Calculated properties

Task: estimate the r2SCAN result for Re substituting for Mn in MnAl6 (Cmcm) (1 in 4).
Answer: DOS within ~0.4 eV of EF 0.293 states/eV per atom

Task: estimate the r²SCAN+rVV10 result for S at the P position in Fe2SrP4 (I4/mmm) (1 of 16 replaced).
Answer: DOS within ~0.4 eV of EF 0.519 states/eV per atom

Task: estimate the HSE06 result for As substituting for Zn in ZnV2O4 (I41/amd) (1 in 4) (remark: not the ground state).
Answer: DOS within ~0.4 eV of EF 0.000 states/eV per atom, net spin magnetization integrated over the cell 17 μB and maximum local spin moment 1.939 μB

Task: estimate the LDA result for Cr substituting for Pt in PtIn2 (Fm-3m) (1 in 8).
Answer: DOS within ~0.4 eV of EF 0.442 states/eV per atom, spin polarisation near the Fermi level -1.11 %, net spin magnetization integrated over the cell 3.274 μB and maximum local spin moment 3.154 μB

Task: estimate the r2SCAN result for Zn at the Pt position (site 1 of 4) in In2Pt9W (P4/mmm) (doped with 11.1% zinc).
Answer: DOS within ~0.4 eV of EF 0.629 states/eV per atom

Q: What does r2SCAN give for Mo2AsP2 (Cm)?
A: The DOS within ~0.4 eV of EF is 0.388 states/eV per atom and the energy relative to the composition-weighted average of Mo2P3 and Mo2As3 in their C2/m forms is 7.098 meV/atom.

Task: estimate the OFR2 result for Pd at the Pt position in AuPtCa2 (Amm2) (1 of 6 replaced).
Answer: DOS within ~0.4 eV of EF 0.378 states/eV per atom

Q: What does r²SCAN+rVV10 give for Al3Ru6NbTi2 (C2/m)?
A: The DOS within ~0.4 eV of EF is 0.670 states/eV per atom.